Relaxed structures from a DFT study of As on O's site at the threading edge (a-type) dislocation in ZnO (P63mc)

They can include metastable forms and reference structures, such as a clean host or a free molecule. Learned potentials proposed many of the starting structures, and made any amorphous part.

The defect in the dipole's cell (AsO339Zn340), relaxed in r2SCAN:
680
Lattice="27.3351 0 0 1.646 28.0585 -0.0001 0 0 10.4225" pbc="T T T"
Zn 19.803 17.005 0.003
Zn 22.817 16.989 0.006
Zn 15.504 20.349 0.006
Zn 27.106 20.345 0.007
Zn 2.88 20.479 -0.001
Zn 12.409 20.478 0.001
Zn 16.128 25.74 0.001
Zn 26.453 25.686 0.002
O 11.969 8.836 1.948
O 3.347 8.882 1.942
O 9.118 9.213 1.935
O 6.183 9.268 1.924
O 1.612 11.692 1.947
O 4.563 11.995 1.937
O 10.742 11.953 1.942
O 7.668 12.111 1.944
O 21.312 14.154 1.949
O 24.347 14.263 1.95
O 3.006 14.765 1.95
O 25.77 17.314 1.949
O 21.302 20.001 1.851
O 19.641 0.133 1.997
O 23.04 0.203 1.978
O 16.243 0.253 1.979
O 26.475 0.357 1.977
O 2.587 0.541 1.977
O 12.819 0.455 1.98
O 9.396 0.649 1.983
O 6.008 0.678 1.982
O 17.97 2.904 1.977
O 21.327 2.876 1.977
O 24.714 2.95 1.973
O 14.581 3.033 1.975
O 0.809 3.099 1.972
O 11.148 3.246 1.978
O 4.265 3.308 1.978
O 7.705 3.466 1.992
O 19.67 5.633 1.968
O 22.992 5.64 1.967
O 16.346 5.702 1.968
O 26.345 5.729 1.965
O 2.413 5.901 1.964
O 12.979 5.855 1.967
O 9.534 6.139 1.979
O 5.884 6.213 1.98
O 21.323 8.444 1.96
O 18.15 8.491 1.959
O 24.501 8.498 1.958
O 15.017 8.628 1.957
O 27.642 8.65 1.953
O 19.771 11.314 1.956
O 22.864 11.315 1.955
O 16.706 11.449 1.955
O 25.932 11.457 1.953
O 13.691 11.664 1.951
O 18.28 14.266 1.951
O 15.278 14.495 1.953
O 27.348 14.507 1.95
O 12.291 14.738 1.952
O 6.093 14.911 1.952
O 9.226 14.901 1.953
O 19.827 17.079 1.953
O 22.789 17.07 1.954
O 16.847 17.318 1.951
O 13.846 17.545 1.961
O 1.44 17.557 1.96
O 4.521 17.706 1.959
O 10.782 17.698 1.961
O 7.655 17.753 1.961
O 18.454 20.147 1.957
O 24.148 20.135 1.955
O 27.126 20.343 1.969
O 15.48 20.35 1.97
O 2.891 20.477 1.964
O 6.058 20.547 1.964
O 9.242 20.548 1.965
O 12.397 20.479 1.965
O 25.023 22.94 1.967
O 17.566 22.964 1.971
O 28.352 23.129 1.97
O 4.339 23.249 1.97
O 14.254 23.16 1.973
O 7.651 23.296 1.971
O 10.954 23.266 1.972
O 19.575 25.507 1.995
O 22.993 25.483 1.996
O 16.12 25.737 1.99
O 26.464 25.682 1.989
O 2.566 25.861 1.978
O 12.708 25.927 1.981
O 5.966 25.987 1.977
O 9.336 26.01 1.978
As 21.299 21.911 2.087
Zn 19.642 2.039 2.599
Zn 16.242 2.146 2.596
Zn 23.041 2.093 2.596
Zn 26.466 2.239 2.594
Zn 12.815 2.342 2.594
Zn 2.584 2.425 2.593
Zn 9.379 2.543 2.595
Zn 6.017 2.57 2.595
Zn 17.992 4.784 2.593
Zn 21.332 4.757 2.594
Zn 24.69 4.826 2.592
Zn 14.628 4.91 2.591
Zn 0.749 4.972 2.589
Zn 11.204 5.12 2.593
Zn 4.202 5.18 2.594
Zn 7.701 5.369 2.597
Zn 19.723 7.498 2.597
Zn 22.928 7.506 2.596
Zn 16.54 7.561 2.595
Zn 26.12 7.585 2.594
Zn 1.913 7.716 2.589
Zn 13.417 7.683 2.592
Zn 4.921 7.91 2.587
Zn 10.391 7.863 2.591
Zn 18.193 10.344 2.598
Zn 21.319 10.297 2.599
Zn 24.447 10.351 2.596
Zn 15.119 10.481 2.593
Zn 27.526 10.501 2.592
Zn 3.204 10.727 2.582
Zn 12.104 10.686 2.585
Zn 9.159 11.042 2.6
Zn 6.146 11.089 2.596
Zn 19.758 13.155 2.597
Zn 22.868 13.156 2.596
Zn 16.694 13.297 2.592
Zn 25.938 13.303 2.591
Zn 1.608 13.542 2.587
Zn 13.691 13.516 2.588
Zn 4.597 13.83 2.596
Zn 10.703 13.791 2.597
Zn 7.656 13.943 2.603
Zn 21.305 15.975 2.603
Zn 18.238 16.101 2.59
Zn 24.382 16.097 2.589
Zn 15.258 16.344 2.594
Zn 27.365 16.355 2.593
Zn 3.034 16.61 2.598
Zn 12.258 16.585 2.599
Zn 9.2 16.745 2.604
Zn 6.102 16.756 2.603
Zn 19.783 18.892 2.582
Zn 22.818 18.883 2.58
Zn 16.883 19.159 2.599
Zn 25.724 19.154 2.597
Zn 1.39 19.408 2.604
Zn 13.889 19.397 2.605
Zn 4.496 19.56 2.6
Zn 7.65 19.608 2.601
Zn 10.798 19.551 2.602
Zn 15.846 22.183 2.594
Zn 26.747 22.173 2.593
Zn 2.707 22.332 2.593
Zn 12.576 22.334 2.596
Zn 6.006 22.41 2.594
Zn 9.294 22.41 2.596
Zn 17.764 24.821 2.605
Zn 24.804 24.793 2.605
Zn 14.36 25.027 2.599
Zn 28.233 24.993 2.598
Zn 4.297 25.12 2.594
Zn 11 25.135 2.597
Zn 7.656 25.167 2.596
Zn 23.024 27.429 2.599
Zn 19.539 27.452 2.599
Zn 16.121 27.621 2.602
Zn 26.448 27.562 2.602
Zn 2.555 27.74 2.595
Zn 12.706 27.81 2.596
Zn 5.974 27.869 2.595
Zn 9.34 27.889 2.598
Zn 21.28 25.016 2.73
Zn 7.632 8.364 2.765
Zn 18.989 21.896 2.759
Zn 23.604 21.878 2.766
O 4.902 7.908 4.54
O 10.397 7.861 4.548
O 3.209 10.729 4.547
O 6.164 11.044 4.542
O 9.136 10.988 4.549
O 18.224 16.087 4.55
O 24.397 16.082 4.548
O 22.767 18.849 4.517
O 19.844 18.863 4.519
O 19.642 2.044 4.586
O 16.253 2.143 4.585
O 23.03 2.093 4.584
O 26.459 2.256 4.58
O 2.58 2.442 4.582
O 12.821 2.353 4.584
O 9.387 2.54 4.589
O 6.013 2.569 4.588
O 17.995 4.795 4.574
O 21.332 4.768 4.574
O 24.684 4.838 4.573
O 14.635 4.918 4.574
O 0.743 4.987 4.571
O 11.206 5.131 4.58
O 4.206 5.196 4.58
O 7.709 5.327 4.598
O 19.723 7.504 4.564
O 22.926 7.513 4.563
O 16.544 7.564 4.561
O 26.114 7.588 4.558
O 1.905 7.717 4.55
O 13.421 7.682 4.555
O 7.618 8.054 4.602
O 18.189 10.341 4.561
O 21.318 10.299 4.562
O 24.449 10.349 4.559
O 15.113 10.473 4.558
O 27.531 10.494 4.556
O 12.096 10.682 4.553
O 19.751 13.151 4.558
O 22.873 13.152 4.557
O 16.68 13.286 4.557
O 25.951 13.293 4.555
O 1.619 13.537 4.555
O 13.679 13.508 4.558
O 4.612 13.812 4.553
O 10.686 13.77 4.556
O 7.655 13.919 4.555
O 21.305 15.964 4.554
O 15.259 16.342 4.563
O 27.364 16.354 4.561
O 3.038 16.601 4.563
O 12.252 16.573 4.565
O 6.105 16.745 4.564
O 9.197 16.733 4.565
O 16.949 19.171 4.567
O 25.662 19.167 4.564
O 1.361 19.404 4.575
O 13.92 19.391 4.576
O 10.808 19.544 4.573
O 4.485 19.554 4.571
O 7.65 19.602 4.572
O 15.918 22.18 4.594
O 26.674 22.173 4.594
O 2.684 22.333 4.584
O 12.599 22.332 4.585
O 6 22.411 4.579
O 9.3 22.41 4.58
O 21.281 24.602 4.621
O 17.79 24.822 4.598
O 24.778 24.795 4.597
O 14.374 25.025 4.592
O 28.219 24.997 4.59
O 4.291 25.128 4.583
O 11.005 25.14 4.584
O 7.655 25.174 4.582
O 19.576 27.399 4.592
O 22.986 27.377 4.591
O 16.14 27.628 4.593
O 26.429 27.573 4.592
O 2.547 27.755 4.585
O 12.715 27.815 4.588
O 5.97 27.878 4.585
O 9.342 27.896 4.586
O 19.265 21.923 4.75
O 23.317 21.902 4.754
Zn 5.94 6.262 5.14
Zn 19.64 0.169 5.211
Zn 23.028 0.217 5.21
Zn 16.254 0.266 5.209
Zn 26.474 0.381 5.203
Zn 12.819 0.473 5.203
Zn 2.588 0.564 5.2
Zn 6.008 0.687 5.2
Zn 9.398 0.656 5.201
Zn 17.969 2.926 5.2
Zn 21.327 2.9 5.201
Zn 14.581 3.048 5.194
Zn 24.712 2.967 5.195
Zn 0.812 3.121 5.192
Zn 4.27 3.332 5.19
Zn 11.145 3.263 5.191
Zn 7.704 3.447 5.194
Zn 19.669 5.641 5.193
Zn 22.995 5.649 5.191
Zn 16.34 5.708 5.186
Zn 26.352 5.734 5.182
Zn 2.435 5.908 5.163
Zn 12.963 5.858 5.171
Zn 9.497 6.161 5.15
Zn 21.323 8.439 5.198
Zn 18.148 8.483 5.197
Zn 24.502 8.49 5.195
Zn 15.017 8.615 5.193
Zn 27.64 8.636 5.191
Zn 11.975 8.826 5.19
Zn 3.334 8.877 5.186
Zn 6.187 9.23 5.195
Zn 9.095 9.164 5.204
Zn 19.766 11.3 5.203
Zn 22.869 11.3 5.203
Zn 16.695 11.433 5.199
Zn 25.942 11.44 5.198
Zn 1.616 11.681 5.192
Zn 13.683 11.651 5.194
Zn 10.726 11.928 5.194
Zn 4.575 11.975 5.191
Zn 7.667 12.092 5.203
Zn 21.312 14.122 5.209
Zn 18.26 14.24 5.202
Zn 24.367 14.236 5.201
Zn 15.261 14.484 5.197
Zn 27.364 14.497 5.196
Zn 12.274 14.722 5.2
Zn 3.021 14.752 5.198
Zn 6.098 14.902 5.204
Zn 9.219 14.89 5.205
Zn 19.796 17.015 5.194
Zn 22.822 17.004 5.192
Zn 16.834 17.318 5.209
Zn 25.782 17.316 5.208
Zn 1.45 17.549 5.208
Zn 13.835 17.535 5.209
Zn 4.526 17.702 5.209
Zn 10.776 17.692 5.211
Zn 7.654 17.75 5.21
Zn 18.507 20.138 5.236
Zn 24.101 20.125 5.237
Zn 15.508 20.344 5.218
Zn 27.1 20.34 5.217
Zn 2.88 20.477 5.214
Zn 6.054 20.549 5.211
Zn 9.245 20.549 5.212
Zn 12.408 20.476 5.216
Zn 21.279 22.663 5.168
Zn 28.319 23.13 5.221
Zn 14.285 23.157 5.221
Zn 4.328 23.258 5.209
Zn 7.65 23.305 5.207
Zn 10.964 23.272 5.21
Zn 19.542 25.518 5.242
Zn 23.028 25.497 5.241
Zn 26.465 25.698 5.215
Zn 16.117 25.75 5.215
Zn 2.564 25.879 5.207
Zn 12.71 25.937 5.207
Zn 5.965 26.002 5.203
Zn 9.337 26.021 5.204
Zn 24.955 22.949 5.288
Zn 17.627 22.972 5.283
Zn 21.31 19.655 5.438
O 9.118 9.213 7.146
O 6.183 9.268 7.135
O 4.563 11.996 7.149
O 19.817 17.04 7.145
O 22.804 17.023 7.141
O 16.262 0.241 7.199
O 19.641 0.151 7.2
O 23.021 0.191 7.199
O 26.466 0.347 7.191
O 12.827 0.446 7.194
O 2.582 0.535 7.19
O 9.401 0.643 7.195
O 6.009 0.674 7.194
O 17.97 2.908 7.188
O 21.327 2.881 7.188
O 24.71 2.944 7.185
O 14.585 3.028 7.187
O 0.806 3.094 7.184
O 11.151 3.242 7.19
O 4.263 3.304 7.19
O 7.706 3.463 7.204
O 19.67 5.634 7.179
O 22.993 5.64 7.178
O 16.345 5.703 7.179
O 26.345 5.726 7.176
O 2.413 5.899 7.175
O 12.98 5.853 7.178
O 9.536 6.138 7.19
O 5.884 6.211 7.191
O 21.324 8.443 7.171
O 18.149 8.489 7.17
O 24.503 8.495 7.169
O 15.016 8.627 7.167
O 27.643 8.648 7.165
O 11.969 8.836 7.16
O 3.347 8.882 7.154
O 19.77 11.309 7.167
O 22.866 11.309 7.166
O 16.703 11.447 7.166
O 25.936 11.452 7.164
O 1.612 11.694 7.16
O 13.691 11.666 7.163
O 10.742 11.954 7.154
O 7.668 12.111 7.155
O 21.312 14.136 7.163
O 18.274 14.257 7.162
O 24.354 14.251 7.16
O 15.279 14.503 7.166
O 27.348 14.513 7.163
O 12.291 14.742 7.164
O 3.006 14.768 7.161
O 6.093 14.913 7.164
O 9.226 14.903 7.165
O 16.855 17.336 7.174
O 25.764 17.33 7.172
O 1.437 17.562 7.171
O 13.85 17.551 7.173
O 4.519 17.709 7.171
O 10.784 17.7 7.173
O 7.655 17.755 7.173
O 18.522 20.149 7.178
O 24.092 20.134 7.177
O 27.096 20.345 7.176
O 15.514 20.352 7.179
O 2.877 20.476 7.177
O 6.054 20.546 7.176
O 9.247 20.547 7.177
O 12.413 20.478 7.179
O 21.283 22.711 7.175
O 17.694 22.937 7.246
O 24.884 22.909 7.25
O 14.308 23.14 7.199
O 28.295 23.107 7.198
O 4.322 23.242 7.186
O 7.651 23.292 7.184
O 10.971 23.259 7.188
O 19.578 25.507 7.221
O 22.993 25.486 7.22
O 16.139 25.719 7.203
O 26.443 25.662 7.202
O 2.554 25.849 7.191
O 12.719 25.916 7.194
O 5.963 25.982 7.189
O 9.339 26.004 7.19
O 21.317 19.948 7.271
Zn 23.152 21.847 7.685
Zn 19.416 21.88 7.687
Zn 19.641 2.041 7.81
Zn 16.248 2.134 7.806
Zn 23.034 2.082 7.806
Zn 26.462 2.231 7.805
Zn 12.819 2.335 7.805
Zn 2.582 2.42 7.804
Zn 9.381 2.538 7.806
Zn 6.017 2.567 7.806
Zn 17.991 4.786 7.805
Zn 21.333 4.758 7.806
Zn 24.689 4.821 7.803
Zn 14.629 4.905 7.802
Zn 0.748 4.967 7.8
Zn 11.205 5.116 7.804
Zn 4.202 5.177 7.805
Zn 7.702 5.367 7.808
Zn 19.722 7.499 7.808
Zn 22.929 7.505 7.807
Zn 16.539 7.561 7.807
Zn 26.121 7.582 7.805
Zn 1.914 7.714 7.801
Zn 13.416 7.681 7.803
Zn 4.921 7.909 7.798
Zn 10.391 7.862 7.802
Zn 18.191 10.342 7.809
Zn 21.319 10.296 7.809
Zn 24.45 10.348 7.808
Zn 15.117 10.48 7.805
Zn 27.529 10.498 7.803
Zn 3.205 10.727 7.793
Zn 12.104 10.686 7.796
Zn 9.159 11.043 7.812
Zn 6.145 11.089 7.807
Zn 19.753 13.149 7.809
Zn 22.873 13.149 7.808
Zn 16.688 13.293 7.804
Zn 25.945 13.298 7.802
Zn 1.608 13.545 7.798
Zn 13.692 13.52 7.799
Zn 4.597 13.832 7.807
Zn 10.704 13.793 7.808
Zn 7.656 13.944 7.814
Zn 21.306 15.963 7.804
Zn 18.231 16.092 7.804
Zn 24.392 16.083 7.803
Zn 15.265 16.355 7.806
Zn 27.361 16.364 7.805
Zn 3.03 16.614 7.81
Zn 12.263 16.589 7.81
Zn 9.202 16.748 7.815
Zn 6.102 16.758 7.814
Zn 19.812 18.846 7.823
Zn 22.808 18.824 7.821
Zn 16.938 19.19 7.821
Zn 25.676 19.182 7.821
Zn 1.364 19.416 7.811
Zn 13.918 19.405 7.812
Zn 4.486 19.564 7.811
Zn 7.65 19.611 7.812
Zn 10.808 19.555 7.813
Zn 15.946 22.174 7.811
Zn 26.643 22.162 7.808
Zn 2.676 22.332 7.802
Zn 12.607 22.333 7.805
Zn 5.999 22.41 7.805
Zn 9.302 22.41 7.806
Zn 21.281 24.604 7.76
Zn 17.797 24.808 7.833
Zn 24.769 24.778 7.834
Zn 14.376 25.015 7.81
Zn 28.216 24.98 7.809
Zn 4.291 25.115 7.806
Zn 11.006 25.131 7.809
Zn 7.656 25.164 7.808
Zn 19.575 27.41 7.819
Zn 22.986 27.388 7.82
Zn 26.432 27.548 7.809
Zn 16.137 27.608 7.809
Zn 2.549 27.731 7.806
Zn 12.713 27.802 7.807
Zn 5.973 27.865 7.806
Zn 9.342 27.885 7.809
Zn 7.632 8.366 7.977
O 19.344 21.894 9.701
O 23.226 21.866 9.7
O 19.642 2.049 9.801
O 16.251 2.145 9.796
O 23.032 2.095 9.795
O 26.459 2.253 9.791
O 2.58 2.441 9.793
O 12.821 2.351 9.795
O 9.386 2.539 9.8
O 6.013 2.568 9.799
O 17.994 4.796 9.787
O 21.332 4.77 9.787
O 24.685 4.838 9.784
O 14.634 4.919 9.785
O 0.744 4.986 9.782
O 11.206 5.131 9.791
O 4.206 5.196 9.791
O 7.709 5.327 9.808
O 19.723 7.505 9.776
O 22.926 7.513 9.775
O 16.543 7.564 9.773
O 26.115 7.588 9.77
O 1.905 7.717 9.762
O 13.42 7.682 9.766
O 4.902 7.908 9.751
O 10.397 7.861 9.759
O 7.618 8.054 9.814
O 18.188 10.341 9.773
O 21.318 10.298 9.773
O 24.45 10.348 9.771
O 15.112 10.473 9.77
O 27.532 10.494 9.767
O 3.209 10.729 9.758
O 12.096 10.683 9.763
O 6.164 11.044 9.753
O 9.136 10.988 9.76
O 19.75 13.149 9.771
O 22.874 13.149 9.77
O 16.679 13.286 9.769
O 25.953 13.292 9.767
O 1.618 13.538 9.766
O 13.68 13.51 9.768
O 4.612 13.812 9.764
O 10.687 13.77 9.767
O 7.655 13.919 9.767
O 21.306 15.963 9.762
O 18.229 16.086 9.766
O 24.393 16.079 9.764
O 15.263 16.346 9.774
O 27.361 16.358 9.773
O 3.037 16.601 9.774
O 12.254 16.574 9.777
O 6.105 16.745 9.775
O 9.197 16.734 9.776
O 19.801 18.843 9.775
O 22.817 18.823 9.773
O 16.952 19.188 9.79
O 25.662 19.183 9.789
O 1.361 19.405 9.784
O 13.92 19.392 9.785
O 10.809 19.545 9.784
O 4.485 19.555 9.782
O 7.65 19.603 9.782
O 15.939 22.177 9.811
O 26.651 22.169 9.809
O 2.678 22.334 9.791
O 12.605 22.332 9.793
O 5.998 22.412 9.788
O 9.301 22.411 9.789
O 21.28 24.584 9.794
O 17.809 24.818 9.832
O 24.757 24.79 9.833
O 14.38 25.027 9.802
O 28.213 24.998 9.8
O 4.289 25.128 9.794
O 11.007 25.14 9.795
O 7.655 25.174 9.793
O 19.578 27.406 9.819
O 22.983 27.384 9.819
O 16.139 27.621 9.801
O 26.429 27.564 9.799
O 2.546 27.753 9.795
O 12.715 27.814 9.798
O 5.97 27.878 9.795
O 9.342 27.895 9.797
Zn 21.279 22.665 10.203
Zn 21.317 19.816 10.332
Zn 19.64 0.175 10.421
Zn 23.031 0.215 10.406
Zn 16.25 0.264 10.406
Zn 26.472 0.376 10.41
Zn 12.821 0.469 10.41
Zn 2.587 0.562 10.41
Zn 6.008 0.686 10.411
Zn 9.398 0.655 10.411
Zn 17.966 2.928 10.41
Zn 21.33 2.901 10.41
Zn 14.58 3.049 10.404
Zn 24.714 2.967 10.405
Zn 0.812 3.119 10.402
Zn 4.27 3.331 10.4
Zn 11.145 3.262 10.402
Zn 7.704 3.447 10.405
Zn 19.669 5.641 10.404
Zn 22.996 5.649 10.402
Zn 16.338 5.708 10.398
Zn 26.353 5.734 10.392
Zn 2.435 5.907 10.374
Zn 12.963 5.858 10.382
Zn 9.497 6.161 10.361
Zn 5.94 6.262 10.351
Zn 21.323 8.439 10.409
Zn 18.148 8.482 10.408
Zn 24.503 8.489 10.406
Zn 15.016 8.615 10.405
Zn 27.641 8.636 10.402
Zn 11.974 8.827 10.401
Zn 3.334 8.877 10.397
Zn 6.186 9.23 10.407
Zn 9.095 9.164 10.416
Zn 19.766 11.297 10.415
Zn 22.87 11.298 10.414
Zn 16.694 11.433 10.411
Zn 25.944 11.439 10.41
Zn 1.616 11.682 10.402
Zn 13.683 11.652 10.404
Zn 10.726 11.928 10.405
Zn 4.575 11.975 10.402
Zn 7.667 12.092 10.414
Zn 21.312 14.119 10.416
Zn 18.258 14.238 10.413
Zn 24.37 14.232 10.413
Zn 15.262 14.488 10.406
Zn 27.364 14.501 10.405
Zn 12.274 14.723 10.411
Zn 3.021 14.752 10.409
Zn 6.098 14.902 10.415
Zn 9.219 14.891 10.416
Zn 16.842 17.329 10.406
Zn 25.775 17.325 10.405
Zn 13.837 17.536 10.418
Zn 1.448 17.551 10.418
Zn 4.525 17.703 10.419
Zn 10.777 17.692 10.42
Zn 7.654 17.751 10.42
Zn 18.512 20.2 10.405
Zn 24.098 20.186 10.404
Zn 6.055 20.55 10.42
Zn 9.245 20.55 10.421
Zn 17.714 22.926 10.386
Zn 24.863 22.899 10.384
Zn 28.302 23.127 10.413
Zn 14.3 23.155 10.415
Zn 4.323 23.258 10.415
Zn 7.65 23.305 10.415
Zn 10.969 23.271 10.416
Zn 19.588 25.507 10.398
Zn 22.981 25.486 10.4
Zn 2.559 25.876 10.416
Zn 12.714 25.935 10.416
Zn 5.964 26.001 10.414
Zn 9.338 26.02 10.415
